* rhombohedral Ta₄C₃ (space group #160): r2SCAN, intrinsic part, bands filled at 300 K σSH (r2SCAN, spin ∥ spin current) 240 ħ/e S/cm, r2SCAN SHC -330 ħ/e S/cm
* monoclinic CaLaGa₃OS₆ (space group #4), (021) surface plane: r2SCAN+rVV10 specific surface energy 0.86 J/m2
* monoclinic Fe₈In₂Sn (space group #12): r2SCAN meta-GGA formation energy per atom 0.11 eV per atom
* Ca3(PO4)2 (space group R-3): r2SCAN meta-GGA formation energy per atom -3.12 eV per atom [experimental value: Ca3(PO4)2 (beta, R3c): formation enthalpy -4137.6 kJ/mol, or -3.2987 eV/atom (298 K)]
* hexagonal CoIn (space group #191): r2SCAN meta-GGA rigidity modulus 47 GPa, modulus of elasticity in tension 122 GPa
* orthorhombic niobium(V) oxide (space group #65): r2SCAN meta-GGA magnetic moment per atom 0.00 μB per atom
* Hf3SiO8 (space group P-43m): HSE06 hybrid DFT magnetic moment per atom 0.00 μB per atom
* monoclinic Zr₂BeAs (space group #11): linear response in r2SCAN r2SCAN electron-phonon coupling strength 0.30